| crystal | space group | case | theory | result |
|---|---|---|---|---|
| NiSi2 | Fm-3m | +1.5% biaxial strain in the (001) plane, other dimensions held | MACE-MPA-0 (machine-learned potential) | energy relative to the unstrained structure 6.186 meV atom⁻¹; average in-plane stress (tensile positive) 4.671 GPa |
| monoclinic SnSi₂O₆ | C2 | -3% [100] uniaxial strain | rigid-ion Morse (force field) | energy relative to the unstrained structure 1.702 meV atom⁻¹; uniaxial stress σ (positive in tension) -1.141 GPa |
| trigonal Ti₂HfSr₃O₉ | P-3m1 | (0001) biaxial strain, ε = -1.5% | MACE-MPA-0 (machine-learned potential) | energy relative to the unstrained structure 6.133 meV atom⁻¹; average in-plane stress (tensile positive) -5.171 GPa |
| trigonal ordered MoS₀.₂₅Se₁.₇₅ | P3m1 | (0001) biaxial strain, ε = -1.6% | SevenNet-l3i5+D3(BJ) (machine-learned potential) | energy relative to the unstrained structure 6.802 meV atom⁻¹; average in-plane stress (tensile positive) -3.563 GPa |
| H₂MnO₂ | - | 2D sheet, +2% in-plane biaxial strain | MACE-MPA-0 (machine-learned potential) | energy relative to the unstrained structure 4.247 meV atom⁻¹; average in-plane stress (tensile positive) 1.622 N/m |
| orthorhombic ordered Ta₀.₂₅Nb₀.₇₅N | Imm2 | (001) biaxial strain, ε∥ = +2.4%, ε⊥ = 0 | MACE-MPA-0 (machine-learned potential) | energy relative to the unstrained structure 30.79 meV atom⁻¹; average in-plane stress (tensile positive) 18.07 GPa |
| hexagonal ordered W₀.₅Mo₀.₅Se₂ | P-6m2 | +3.6% [1-100]/[11-20] shear strain | GFN1-xTB (tight binding) | energy relative to the unstrained structure 4.978 meV atom⁻¹; τ_shear 2.285 GPa |
| tetragonal LaOBiS₂ | - | -0.75% [110] uniaxial strain | PBE+D3(BJ) | energy relative to the unstrained structure 0.593 meV atom⁻¹; uniaxial stress σ (positive in tension) -1.132 GPa |
| trigonal ZnMg₂O₃ | P-3m1 | (0001) biaxial strain, ε = +2.4% | MACE-MPA-0 (machine-learned potential) | energy relative to the unstrained structure 11.67 meV atom⁻¹; average in-plane stress (tensile positive) 7.617 GPa |
| orthorhombic GaIn₆PAs₆ | Imm2 | +2.4% [010]/[001] shear strain | LDA | energy relative to the unstrained structure 1.876 meV atom⁻¹; τ_shear 0.949 GPa |
| TiHfCN | P4/mmm | +1.5% biaxial strain in the (001) plane, other dimensions held | PET-OMAD-S (machine-learned potential) | energy relative to the unstrained structure 9.663 meV atom⁻¹; average in-plane stress (tensile positive) 9.112 GPa |
| cubic GaRhLi₂ | F-43m | (001) biaxial strain, ε = +1.5% | PET-OMat-S (machine-learned potential) | energy relative to the unstrained structure 1.529 meV atom⁻¹; average in-plane stress (tensile positive) 1.234 GPa |
| CuAu-type InCuS₂ | - | -2% [100] uniaxial strain | PBE | energy relative to the unstrained structure 1.897 meV atom⁻¹; uniaxial stress σ (positive in tension) -1.462 GPa |
| rhombohedral ordered Mg₀.₅Zn₀.₅O | R-3m | (0001) biaxial strain, ε = -0.8% | revPBE | energy relative to the unstrained structure 1.362 meV atom⁻¹; average in-plane stress (tensile positive) -2.692 GPa |
| monoclinic VTa₃O₁₀ | Pm | -2% [010] uniaxial strain | PET-OMat-S (machine-learned potential) | energy relative to the unstrained structure 3.930 meV atom⁻¹; uniaxial stress σ (positive in tension) -4.528 GPa |
| orthorhombic Al₄P₂BiSb | Pmm2 | -1.2% [010] uniaxial strain | PBEsol | energy relative to the unstrained structure 1.080 meV atom⁻¹; uniaxial stress σ (positive in tension) -1.152 GPa |
| cubic WLi₂O₄ | Fd-3m | (001) biaxial strain, ε = +1.2% | optB88-vdW | energy relative to the unstrained structure 0.929 meV atom⁻¹; average in-plane stress (tensile positive) 1.191 GPa |
| hexagonal TiS₂ | P6₃/mmc | -1.5% [0001] uniaxial strain | LDA | energy relative to the unstrained structure 0.513 meV atom⁻¹; uniaxial stress σ (positive in tension) -0.466 GPa |
| rhombohedral ordered Na₀.₅Li₀.₅Ta₀.₅Nb₀.₅O₃ | R3 | (0001) biaxial strain, ε = +3.6% | PET-MAD-S 1.6+D3(BJ) (machine-learned potential) | energy relative to the unstrained structure 19.48 meV atom⁻¹; average in-plane stress (tensile positive) 7.196 GPa |
| Sr2ZrRuO6 | I4/m | +4.5% biaxial strain in the (001) plane | MACE-MPA-0 (machine-learned potential) | energy relative to the unstrained structure 41.74 meV atom⁻¹; average in-plane stress (tensile positive) 10.52 GPa |
| TiSi2O6 | C2 | +1.5% biaxial strain in the (001) plane, other dimensions held | r²SCAN+D3(BJ) | energy relative to the unstrained structure 1.283 meV atom⁻¹; average in-plane stress (tensile positive) 0.966 GPa |
| CdSnSSe | - | 2D sheet, +1.6% in-plane biaxial strain | PBEsol | energy relative to the unstrained structure 1.544 meV atom⁻¹; average in-plane stress (tensile positive) 0.456 N/m |
| monoclinic AlSc₂YN₄ | Cm | (001) biaxial strain, ε = +1% | SevenNet-l3i5 (machine-learned potential) | energy relative to the unstrained structure 2.511 meV atom⁻¹; average in-plane stress (tensile positive) 3.366 GPa |
| orthorhombic AlCoTaTi | Pmmm | +3.38% [001]/[100] shear strain | PET-OMat-S (machine-learned potential) | energy relative to the unstrained structure 2.472 meV atom⁻¹; τ_shear 1.552 GPa |
| rhombohedral Ti₄WC₅ | R-3m | uniaxial [0001] strain of +3.6%, laterally clamped | GFN1-xTB (tight binding) | energy relative to the unstrained structure 15.79 meV atom⁻¹; uniaxial stress σ (positive in tension) 14.03 GPa |
| monoclinic ordered Hf₀.₅Zr₀.₅O₂ | Pc | (001) biaxial strain, ε∥ = -2.4%, ε⊥ = 0 | PBE | energy relative to the unstrained structure 21.94 meV atom⁻¹; average in-plane stress (tensile positive) -12.41 GPa |
| orthorhombic HgCuAgI₄ | P222 | (001) biaxial strain, ε = +2% | GFN1-xTB (tight binding) | energy relative to the unstrained structure 2.606 meV atom⁻¹; average in-plane stress (tensile positive) 0.566 GPa |
| SnWO5 | Pm | +2.4% uniaxial strain along [001] | PET-OMat-S (machine-learned potential) | energy relative to the unstrained structure 2.143 meV atom⁻¹; uniaxial stress σ (positive in tension) 1.965 GPa |
| CuPt-ordered Ga₀.₅Al₀.₅As | R3m | uniaxial [0001] strain of +3.6%, laterally clamped | PET-OMAD-S (machine-learned potential) | energy relative to the unstrained structure 11.57 meV atom⁻¹; uniaxial stress σ (positive in tension) 4.369 GPa |
| tetragonal MnTl₂GeTe₄ | I-42m | (001) biaxial strain, ε = -2.4% | SevenNet-0 (machine-learned potential) | energy relative to the unstrained structure 4.060 meV atom⁻¹; average in-plane stress (tensile positive) -0.849 GPa |
| tetragonal Ti₂PbSrO₆ | P4/mmm | (001) biaxial strain, ε = -1% | PBE | energy relative to the unstrained structure 2.591 meV atom⁻¹; average in-plane stress (tensile positive) -3.430 GPa |
| Hf5Ga3 | P63/mcm | +2.4% biaxial strain in the (0001) plane, other dimensions held | PET-MAD-S 1.6 (machine-learned potential) | energy relative to the unstrained structure 20.17 meV atom⁻¹; average in-plane stress (tensile positive) 6.517 GPa |